Calculated properties

With r2SCAN+rVV10, we obtain for HfO2, tetragonal, S.G. P42/nmc, cation sites 9.38% La and 9.38% P (zero external stress, random alloy modelled by one Hf26La3P3O64 SQS) (remark: not checked against measurements; the tetragonal cell is distorted, and is tetragonal only on average) a shortest edge of the pseudocubic cell of 5.125 Å, a middle edge of the pseudocubic cell of 5.132 Å and a longest edge of the pseudocubic cell of 5.204 Å. Calculations on 3.12 cat.% Ge-doped tetragonal ZrO2 (P42/nmc) with 1.56% uncompensated O vacancies per O site (zero external stress, random alloy modelled by one Zr31GeO63 SQS) with HSE06 (remark: not checked against measurements) yield a shortest edge of the pseudocubic cell of 5.075 Å, a middle edge of the pseudocubic cell of 5.075 Å and a longest edge of the pseudocubic cell of 5.202 Å. Calculations on monoclinic HfO2, space group P21/c, with Y on 6.25% and Nb on 6.25% of cation sites (zero external stress, random alloy modelled by one Hf28Y2Nb2O64 SQS) with HSE06 (remark: not checked against measurements) yield a shortest edge of the pseudocubic cell of 5.135 Å, a middle edge of the pseudocubic cell of 5.181 Å and a longest edge of the pseudocubic cell of 5.312 Å. With r2SCAN+rVV10, we obtain for monoclinic ZrO2, space group P21/c, with Al on 12.5% and Mo on 6.25% of cation sites (zero external stress, random alloy modelled by one Zr26Al4Mo2O64 SQS) (remark: not checked against measurements; the monoclinic phase is strongly distorted) a shortest edge of the pseudocubic cell of 5.087 Å, a middle edge of the pseudocubic cell of 5.097 Å and a longest edge of the pseudocubic cell of 5.343 Å. Calculations on non-polar orthorhombic (Pbcn) HfO2 with Zr on 75% of the cation sites, with the dopants filling adjacent cation planes in turn, normal to the polar phase's c axis (stress-free, Zr24Hf8O64 cell) with r2SCAN yield a shortest edge of the pseudocubic cell of 4.968 Å, a middle edge of the pseudocubic cell of 5.230 Å and a longest edge of the pseudocubic cell of 5.727 Å. With r2SCAN, we obtain for monoclinic (P21/c) ZrO2 with Sc on 12.5% of the cation sites and F on 6.25% of the anion sites (stress-free, one quasi-random Zr28Sc4O60F4 cell) (remark: not checked against measurements) a shortest edge of the pseudocubic cell of 5.162 Å, a middle edge of the pseudocubic cell of 5.202 Å and a longest edge of the pseudocubic cell of 5.337 Å. With LDA, we obtain for polar orthorhombic (Pca21) HfO2 with Mg on 3.12% of the cation sites and compensating vacancies on 1.56% of the O sites (clamped to the polar phase's (111) plane at 0% biaxial strain, in its own lowest orientation, one quasi-random Hf31MgO63 cell) (remark: not checked against measurements) a shortest edge of the pseudocubic cell of 4.982 Å, a middle edge of the pseudocubic cell of 5.006 Å and a longest edge of the pseudocubic cell of 5.176 Å. With PBEsol, we obtain for substoichiometric antipolar Pbca HfO2 missing 1.56% of its oxygen atoms, with the vacancies uncompensated (in-plane lattice fixed to that of the (001)-oriented polar phase under +2% biaxial strain, own lowest-energy orientation, Hf32O63 supercell) (remark: not checked against measurements) a shortest edge of the pseudocubic cell of 4.910 Å, a middle edge of the pseudocubic cell of 5.117 Å and a longest edge of the pseudocubic cell of 5.331 Å. With PBEsol, we obtain for the P21/c phase of HfO2 (coherent with the (011) plane of the polar phase at +1% biaxial strain, in its own most stable orientation) (remark: not checked against measurements) a shortest edge of the pseudocubic cell of 4.974 Å, a middle edge of the pseudocubic cell of 5.218 Å and a longest edge of the pseudocubic cell of 5.281 Å. With r2SCAN, we obtain for vacancy-compensated Al-doped ZrO2 (monoclinic, P21/c) with 6.25% Al on cation sites and 1.56% vacancies on O sites (lattice-matched to the polar phase's (001) plane under -2% biaxial strain, own minimum-energy orientation, cation disorder from a single Zr30Al2O63 SQS) (remark: not checked against measurements) a shortest edge of the pseudocubic cell of 4.953 Å, a middle edge of the pseudocubic cell of 5.171 Å and a longest edge of the pseudocubic cell of 5.391 Å. With PBEsol, we obtain for tetragonal (P42/nmc) Hf0.5Zr0.5O2 co-doped with La on 12.5% and Ti on 6.25% of the cation sites, with compensating vacancies on 3.12% of the O sites (zero external stress, random alloy modelled by one Hf13Zr13La4Ti2O62 SQS) (remark: not checked against measurements; the tetragonal cell is distorted, and is tetragonal only on average) a shortest edge of the pseudocubic cell of 5.125 Å, a middle edge of the pseudocubic cell of 5.143 Å and a longest edge of the pseudocubic cell of 5.193 Å. Calculations on monoclinic (P21/c) HfO2 where Ta occupies 3.12% of the cation sites and N occupies 1.56% of the anion sites (zero external stress, random alloy modelled by one Hf31TaO63N SQS) with LDA (remark: not checked against measurements) yield a shortest edge of the pseudocubic cell of 5.046 Å, a middle edge of the pseudocubic cell of 5.136 Å and a longest edge of the pseudocubic cell of 5.217 Å.